Computed values

At the r2SCAN meta-GGA level, oxygen vacancy in amorphous InGaZnO$_{4}$ (cooling rate 3 K/ps) (168-atom sample no. 1) (remark: a learned potential made the glass; not checked against measurements) shows a mean O-site energy relative to the most stable form identified, over all O sites, +2 charge state, local relaxations only of 1.61 eV and a standard deviation of the site-resolved energy over all O sites for q = +2, each only locally relaxed of 0.61 eV. At the r2SCAN meta-GGA level, oxygen vacancy in amorphous mixed In–Zn oxide, metal ratio In:Zn = 1:1 (162-atom sample no. 6) (remark: a learned potential made the glass; not checked against measurements) shows a mean O-site energy relative to the most stable form identified, over all O sites, +2 charge state, local relaxations only of 1.25 eV and a standard deviation of the site-resolved energy over all O sites for q = +2, each only locally relaxed of 0.57 eV. At the r2SCAN meta-GGA level, oxygen vacancy in amorphous mixed In–Ga oxide, metal ratio In:Ga = 1:2 (180-atom sample no. 4) (remark: a learned potential made the glass; not checked against measurements) shows a mean O-site energy relative to the most stable form identified, over all O sites, +2 charge state, local relaxations only of 1.51 eV and a standard deviation of the site-resolved energy over all O sites for q = +2, each only locally relaxed of 0.74 eV.